DFT results

Q: What does HSE06 give for tetragonal CuPPt5 (P4/mmm, #123) (biaxial ε∥ = -0.75%, (001) plane)?
A: The DOS within ~0.2 eV of EF is 0.477 states/eV per atom.

Q: What does LDA give for tetragonal Al5RhZr (P4/mmm, #123)?
A: The DOS within ~0.2 eV of EF is 0.321 states/eV per atom.

Q: What does LAK give for cubic Cr3Sn (Pm-3n, #223)?
A: The DOS within ~0.2 eV of EF is 0.944 states/eV per atom.

Q: What does PBEsol give for orthorhombic Cd2Hg3S2Te3 (Imm2, #44) (3 GPa)?
A: The DOS within ~0.2 eV of EF is 0.374 states/eV per atom.

Task: estimate the SCAN result for trigonal MoN2Nb (P-3m1, #164).
Answer: DOS within ~0.2 eV of EF 0.399 states/eV per atom and avg. Fermi velocity vF 6.057 10⁵ m/s

Task: estimate the AM05 result for La2Rh4FeAs3 (P-4m2).
Answer: DOS within ~0.2 eV of EF 0.616 states/eV per atom, spin polarization near EF -11.72 % and maximum local spin moment 2.741 Bohr magnetons

Task: estimate the PBEsol result for MnCo7 (P-6m2) (remark: doubtful).
Answer: DOS within ~0.2 eV of EF 0.936 states/eV per atom, spin polarization near EF -35.56 %, VRH shear modulus G 128.9 GPa, Hill-averaged Young's modulus 325.1 GPa, elastic stiffness c11 409.1 GPa and elastic stiffness c12 158.0 GPa

Task: estimate the r2SCAN result for tetragonal CrNb2V (P4/mmm, #123).
Answer: DOS within ~0.2 eV of EF 1.389 states/eV per atom, avg. Fermi velocity vF 3.995 10⁵ m/s, elastic stiffness c11 285.8 GPa, elastic stiffness c12 155.9 GPa, elastic stiffness c13 143.0 GPa and elastic stiffness c33 277.9 GPa

Q: What does vdW-DF-cx give for orthorhombic Hf3Zn2Zr5 (Amm2, #38)?
A: The DOS within ~0.2 eV of EF is 1.071 states/eV per atom.

Q: What does LDA give for orthorhombic BrIrTe (Pmmn, #59)?
A: The DOS within ~0.2 eV of EF is 0.193 states/eV per atom.

Task: estimate the AM05 result for rhombohedral NbRu3Si2V (R3m, #160).
Answer: DOS within ~0.2 eV of EF 0.127 states/eV per atom

Q: What does PBEsol give for rhombohedral Ca2Rh3Ti (R-3m, #166) (biaxial ε∥ = +1.2%, (11-20) plane)?
A: The DOS within ~0.2 eV of EF is 0.826 states/eV per atom, the E_strained − E_unstrained is 2.998 meV per atom and the mean in-plane stress σ∥ (positive = tensile) is 2.425 GPa.

Task: estimate the rMS-RPBEl result for monoclinic C2Cr3N2Ti (C2/m, #12) (in the HfCr3C2N2 lattice).
Answer: DOS within ~0.2 eV of EF 0.434 states/eV per atom

Task: estimate the r2SCAN result for orthorhombic Pb2Si3Sn5 (Imm2, #44) (biaxial ε∥ = +0.5%, (001) plane).
Answer: DOS within ~0.2 eV of EF 0.153 states/eV per atom

Q: What does EV93 give for BaMn3O4 (Cmmm)?
A: The DOS within ~0.2 eV of EF is 0.365 states/eV per atom, the spin polarization near EF is -40.70 % and the maximum local spin moment is 3.689 Bohr magnetons.

Task: estimate the mBEEF result for monoclinic AsLa4PbTe2 (P2/m, #10).
Answer: DOS within ~0.2 eV of EF 0.367 states/eV per atom

Task: estimate the r2SCAN result for tetragonal Cr8Ta (I4/mmm, #139) ([100], [001] shear strain component = +1.12%).
Answer: DOS within ~0.2 eV of EF 0.556 states/eV per atom, E_strained − E_unstrained 0.419 meV per atom and tangential stress 0.980 GPa

Q: What does LDA give for CsCl-type InPd?
A: The DOS within ~0.2 eV of EF is 0.382 states/eV per atom and the avg. Fermi velocity vF is 9.235 10⁵ m/s.

Q: What does rMS-RPBEl give for trigonal IrNiRaSe6 (P312, #149) (in the RaIrPtSe6 lattice)?
A: The DOS within ~0.2 eV of EF is 0.447 states/eV per atom.

Q: What does HSE06 give for cubic InMgNiPt (F-43m, #216) (4 GPa)?
A: The DOS within ~0.2 eV of EF is 0.356 states/eV per atom and the avg. Fermi velocity vF is 9.599 10⁵ m/s.

Q: What does r2SCAN give for cubic MoPt3 (Pm-3m, #221) (+1.5% biaxial strain parallel to (001), zero out-of-plane strain)?
A: The DOS within ~0.2 eV of EF is 0.722 states/eV per atom, the spin polarization near EF is 71.09 %, the maximum local spin moment is 1.726 Bohr magnetons, the E_strained − E_unstrained is 11.30 meV per atom and the mean in-plane stress σ∥ (positive = tensile) is 7.916 GPa.

Q: What does vdW-DF-cx give for cubic Ba2IrO6Sr (Fm-3m, #225)?
A: The DOS within ~0.2 eV of EF is 0.415 states/eV per atom, the spin polarization near EF is 43.95 % and the maximum local spin moment is 1.304 Bohr magnetons.

Q: What does PBEsol give for tetragonal FeNiPt6 (P4/mmm, #123) (biaxial ε∥ = +1%, (001) plane)?
A: The DOS within ~0.2 eV of EF is 1.147 states/eV per atom, the maximum local spin moment is 3.147 Bohr magnetons, the E_strained − E_unstrained is 2.661 meV per atom and the mean in-plane stress σ∥ (positive = tensile) is 3.008 GPa.

Task: estimate the HSE06 result for tetragonal GeRh2SiSr2 (P4mm, #99) (biaxial ε∥ = -1%, (001) plane).
Answer: DOS within ~0.2 eV of EF 0.392 states/eV per atom